r2SCAN+rVV10 gives HfSSe on Mo0.75W0.25Se2 a binding energy of 15.65 meV/Å², a spacing of 3.516 Å and an interface dipole of 0.053 eV. r2SCAN with hybrid band edges gives the a-Ta$_{0.9}$Sm$_{0.1}$O$_{2.4}$/monolayer WS$_2$ interface (remark: a learned potential made the glass; this method failed its lab check; 4f levels left out) an electron barrier of 0.81 eV and a hole barrier of 2.774 eV. r2SCAN with HSE06 band edges predicts that the interface between largely disordered IrSr and a-Al$_2$O$_3$, with 4.5 O/nm² at the interface (remark: a learned potential made the glass; doubtful) has a hole barrier of 5.171 eV. HSE06+SOC predicts that the Al$_{0.375}$Ga$_{0.625}$As/In$_{0.375}$Al$_{0.625}$As$_{0.125}$P$_{0.875}$ interface, pseudomorphic on GaAs(001) has an electron barrier from the first layer into the second of -0.224 eV, a hole barrier from the first layer into the second of 0.526 eV, a calculated first layer's gap of 1.812 eV and a calculated second layer's gap of 2.114 eV. r2SCAN meta-GGA gives GaP(100) with a CoSi$_2$ overlayer an interface energy of 1.20 J/m². r2SCAN+rVV10 predicts that SrRuO$_3$(010) on top of Pt(100) has a work of separation of 2.51 J/m², a shortest distance across of 2.01 Å and a contact potential of -1.03 eV. r2SCAN+rVV10 predicts that a K(110)/ScB$_2$(10$\bar{1}$1) stack has a work of separation of 0.88 J/m², a work of adhesion (at most twice the metal's surface energy) of 0.26 J/m², a contact angle of 0 degrees and a spacing of 2.76 Å. r2SCAN+rVV10 gives a Ni(111)/SnO$_2$(101) stack a spacing of 1.48 Å. r2SCAN meta-GGA gives largely disordered Zr3Pt on amorphous HfO2 with 2 O/nm² between them (remark: a learned potential made the glass) a work function of the parted electrode of 3.594 eV and a unrelaxed work of separation of 4.198 J/m². HSE06 hybrid DFT gives Al substituting for Si at the Mo(110)/4H-SiC(0001) interface (1.22×10¹⁴ atoms/cm²) (remark: the reference site may not be converged; a lone dopant may differ; an idealized interface; the same calculation in r2SCAN failed its lab check on Si and Ge) a segregation energy (from the interior of 4H-SiC) of -1.18 eV. r2SCAN meta-GGA gives crystalline Ti3WC4 on amorphous Al2O3 (remark: a learned potential made the glass; this method failed its lab check) an effective work function of 4.005 eV. r2SCAN with HSE06 band edges predicts that BAs(001) with a MoSi$_2$ overlayer (remark: this method failed a lab check: a barrier's change between two contacts on one III–V crystal; this method failed a lab check: a barrier's change between two nitrides or other such compounds on Si or Ge) has an electron barrier of 1.58 eV and a hole barrier of 0.18 eV. r2SCAN with HSE06 band edges gives Na on InAs(001) (remark: this method failed a lab check: a barrier's change between two contacts on one III–V crystal; this method failed a lab check: a barrier's change between two nitrides or other such compounds on Si or Ge) an electron barrier of -0.88 eV and a hole barrier of 1.13 eV. r2SCAN meta-GGA gives the interface between largely disordered CdTc and a-HfSiO$_4$, with 2 O/nm² at the interface (remark: a learned potential made the glass) a work function of the parted electrode of 4.221 eV and a unrelaxed work of separation of 1.313 J/m². r2SCAN with HSE06 band edges predicts that the interface between crystalline Ti$_3$TaC$_4$ and a-HfO$_2$, with 4.5 O/nm² at the interface (remark: a learned potential made the glass; doubtful) has a hole barrier of 4.29 eV. r2SCAN+rVV10 with HSE06 band edges gives CuAl$_2$(110) on a SrSnO$_3$(010) substrate (remark: this method failed a lab check: a barrier's change between two metals on one substrate) an electron barrier of -0.05 eV and a hole barrier of 3.62 eV.